Compound; Case; Method; Remark; Absolute IR intensity A per cell (E-field perpendicular to the surface) [km/mol]
α-cristobalite SiO₂(101) slab bearing 4.9 single silanols (≡Si-OH) per square nanometer of surface; "band of the O-H stretch of hydrogen-bonded OH bonded to Si (the 2nd highest in wavenumber of 3 such; one mode per cell) at the reacting site after the step O-H* + Si(nPr)(OMe)3 → O-Si(nPr)(OMe)2* + MeOH, 1.6 nm² cell"; DFT (PBEsol); "not checked against measurements; the product may have lower forms"; 200
H–Si(100)(2×1) with one Si–H bond per dimer atom; "band of the rock of CH3 bonded to C (mixed with the C-C stretch of CH3 bonded to C; N-C stretch of CH3 bonded to N; the 3rd highest in wavenumber of 4 such; one mode per cell) at the reacting site after the step Si-H* + Hf(NEtMe)4 → Si-Hf(NEtMe)3* + HNEtMe, 1.2 nm² cell"; rev-vdW-DF2; "not checked against measurements; the product may have lower forms"; 0.4
hydrogen-terminated Ge(001) 2×1 surface; "band of the wag of GeH2 bonded to two Ge (mixed with the twist of GeH2 bonded to two Ge; 2 modes per cell) at the reacting site before the step H* + H* → H2(g) (with both atoms from the first of two neighbouring top atoms that aren't dimerised (GeH-H and GeH-H); each site atom also has an outer H), 2.6 nm² cell"; DFT (PBEsol); not checked against measurements; 0.0
β-Si₃N₄(0001) surface terminated with 6.0 NH₂ and 6.0 NH per nm²; band of the antisymmetric N-H stretch of weakly hydrogen-bonded NH2 bonded to Si (one mode per cell) at the reacting site before the step N-H* + SiH2I2 → N-SiH2I* + HI, 1.5 nm² cell; r2SCAN+rVV10; not checked against measurements; 3.7
hydroxylated α-Al₂O₃(0001) with a bridging OH density of 15.3 nm⁻²; "band of the O-H stretch of OH bonded to two Al (the lower in wavenumber of 2 such; one mode per cell) at the reacting site after the step O-H* + O-HfCl3* → (O)2HfCl2* + HCl (earlier: HfCl4 binds at O-H and loses Cl as HCl), 1.4 nm² cell"; rev-vdW-DF2; "not checked against measurements; the product may have lower forms"; 14
hydroxylated m-HfO₂(001) with 7.6 bridging OH/nm²; "band of the bend of OH bonded to two Hf (mixed with the bend of OH bonded to three Hf; the 4th highest in wavenumber of 5 such; one mode per cell) at the reacting site after the step O-H* + HfCl4 → O-HfCl3* + HCl, 1.1 nm² cell"; r2SCAN+rVV10; "not checked against measurements; the product may have lower forms; less sure, as it couples to atoms that were held"; 5.1
clean (0001) surface of ruthenium; band of the rock of CH3 bonded to C (2 modes per cell) at the reacting site before the step Et* + H* → C2H6 (earlier: C2H6 dissociates at a bond to H), 1.0 nm² cell; rev-vdW-DF2; not checked against measurements; 0.9
one-third dissociated H₂S monolayer on zinc-blende ZnS(110) (one molecule per surface Zn, fragments SH and H); "band of the rock of SH2 bonded to Zn (mixed with the wag of SH2 bonded to Zn; the higher in wavenumber of 2 such; one mode per cell), 1.2 nm² cell"; r2SCAN+rVV10; not checked against measurements; 0.0